Computed values

substitutional As at the Ti site 1.0 Å below the Si-terminated C54-TiSi2(111) surface, lattice constants ordered a < b < c, arsenic displaced from the site upon relaxation by RPBE on rescaled rev-vdW-DF2 geometries (remark: the same calculation in rev-vdW-DF2 missed its lab check on pure metals; the clean surface is partly reconstructed) => formation energy of substitutional As at the Ti site relative to AsH3(g) − 3/2 H2(g) and Ti(s) 1.53 eV, ΔE_seg (this site minus the equivalent site at 4.7 Å depth) -2.32 eV
P in place of one Ru atom 2.1 Å below the Ru(0001) surface by r²SCAN+rVV10 on rescaled rev-vdW-DF2 geometries (remark: the same calculation in rev-vdW-DF2 missed its lab check on pure metals) => formation energy of substitutional P at the Ru site relative to PH3(g) − 3/2 H2(g) and Ru(s) 0.10 eV, ΔE_seg (this site minus the equivalent site at 4.2 Å depth) -0.33 eV
Al/Ru-terminated RuAl(110) with one Ru atom in the outermost plane replaced by Ti by r²SCAN+rVV10 on rescaled rev-vdW-DF2 geometries (remark: the same calculation in rev-vdW-DF2 missed its lab check on pure metals; the slab may have a lower magnetic state) => Ti_Ru defect formation energy with chemical potentials from solid Ti and solid Ru -0.75 eV, ΔE_seg (this site minus the equivalent site at 4.2 Å depth) -0.62 eV
single Mo-for-Zr substitution 1.1 Å under the terminating Si plane of ZrSi2(021), axes c < a < b by rev-vdW-DF2 (remark: this method missed its lab check on pure metals) => Mo_Zr defect formation energy with chemical potentials from solid Mo and solid Zr 1.31 eV, ΔE_seg (this site minus the equivalent site at 4.6 Å depth) -0.57 eV
Ir(111) slab with a single I-for-Ir substitution at 4.4 Å depth by r²SCAN+rVV10 on rescaled rev-vdW-DF2 geometries (remark: the same calculation in rev-vdW-DF2 missed its lab check on pure metals) => I_Ir defect formation energy with chemical potentials fixed by gas-phase HI minus ½ H2 for I and the elemental solid for Ir 4.78 eV
single C-for-Mo substitution 2.4 Å under the terminating Si plane of Mo3Si(110) by rev-vdW-DF2 (remark: this method missed its lab check on pure metals; a host atom moved far off its site) => reaction energy for C substitution on the Mo site, consuming CH4(g) and producing 2 H2(g) and Mo(s) 3.93 eV, ΔE_seg (this site minus the equivalent site at 4.1 Å depth) -0.11 eV
iodine substituting for a single silicon atom 3.1 Å beneath the nickel-terminated (100) surface of delta-Ni2Si, b < a < c setting by RPBE on rescaled rev-vdW-DF2 geometries (remark: the same calculation in rev-vdW-DF2 missed its lab check on pure metals; the clean slab may be magnetic; metastable, as a structure with a displaced host atom lies lower) => I_Si defect formation energy with chemical potentials fixed by gas-phase HI minus ½ H2 for I and the elemental solid for Si 4.43 eV
Al in place of one Si atom 0.6 Å below the Si-terminated hexagonal MoSi2(10-11) surface by BEEF-vdW on rescaled rev-vdW-DF2 geometries (remark: the same calculation in rev-vdW-DF2 missed its lab check on pure metals) => Al_Si defect formation energy with chemical potentials from solid Al and solid Si -0.04 eV, ΔE_seg (this site minus the equivalent site at 4.5 Å depth) -0.12 eV
Si-terminated NiSi2(111) surface with one Si atom at 1.4 Å depth replaced by C, carbon relaxes away from the ideal site by RPBE on rescaled rev-vdW-DF2 geometries (remark: the same calculation in rev-vdW-DF2 missed its lab check on pure metals; metastable, as a structure with a displaced host atom lies lower) => reaction energy for C substitution on the Si site, consuming CH4(g) and producing 2 H2(g) and Si(s) 4.93 eV
substitutional Zn atom in the top layer of Pd(111) by r²SCAN+rVV10 on rescaled rev-vdW-DF2 geometries (remark: the same calculation in rev-vdW-DF2 missed its lab check on pure metals) => Zn_Pd defect formation energy with chemical potentials from solid Zn and solid Pd -1.57 eV, ΔE_seg (this site minus the equivalent site at 4.5 Å depth) 0.02 eV
substitutional Si at a lattice site 0.7 Å below the stepped Rh(211) surface by BEEF-vdW on rescaled rev-vdW-DF2 geometries (remark: the same calculation in rev-vdW-DF2 missed its lab check on pure metals) => Si_Rh defect formation energy with chemical potentials from solid Si and solid Rh -1.99 eV, ΔE_seg (this site minus the equivalent site at 4.5 Å depth) -0.84 eV
Cu(100) slab with a single As-for-Cu substitution at 5.4 Å depth by rev-vdW-DF2 (remark: this method missed its lab check on pure metals) => formation energy of substitutional As at the Cu site relative to AsH3(g) − 3/2 H2(g) and Cu(s) -0.61 eV